With rev-vdW-DF2//r²SCAN+rVV10, we obtain for the reaction [C2H2N3]* + Ru(tmm)(CO)3 → [C2H2N3]Ru(tmm)(CO)2* + CO (Ru(tmm)(CO)3 = tricarbonyl(trimethylenemethane)ruthenium) at a full inhibitor layer of 1,2,4-triazole (bound by triazole → C2H2N3* + ½ H2; 5.4 per nm²), less one molecule per cell, on Cu (111), bare (1.48 nm² cell) (remark: not checked against measurements; a spectator ligand has slipped on or left its metal; an unconfirmed saddle; its electronic state is in doubt; the top may be a constrained point on the way into the layer) an energy of the transition state with respect to the separated reactants of 1.00 eV and an activation barrier from the adsorbed state of 1.43 eV.

Calculations on MoCl5 adsorbed on a full inhibitor layer of iodoethane (bound by EtI → C2H5* + I*; 1.7 per nm²) on TiN (100), bare (1.78 nm² cell) with transition-state theory on r²SCAN+rVV10 (remark: not checked against measurements; its electronic state is in doubt; the inhibitors move aside, over an unknown barrier; with estimated vibrations) yield an Arrhenius activation energy for molecular desorption (400 °C) of 5.37 eV, a log10 of the attempt frequency for molecular desorption in s⁻¹ at 400 °C of 19.3, a log10(k_des/s⁻¹) for molecular desorption at 250 °C of -32.5, a log10(k_des/s⁻¹) for molecular desorption at 400 °C of -21.0 and a log10(k_des/s⁻¹) for molecular desorption at 550 °C of -13.6.